Computed values

Compound & Space group & System & Theory & Remark & Em under [100] uniaxial stress at +1% strain (most favourable orientation) [eV] \\
\hline
4H-SiC & P63mc & H migration by the interstitial mechanism, path: the lowest for long-range travel within one plane, charge -1 & r2SCAN & a rival form or path lies close; it may have changed its form; not checked against measurements & 2.445 \\
rhombohedral LaAlO₃ & - & Hᵢ diffusion, path: the lowest for long-range travel within one plane, charge -1 & r2SCAN & rough, as the host's stress is far from linear; a rival form or path lies close; it may have changed its form; not checked against measurements & 1.081 \\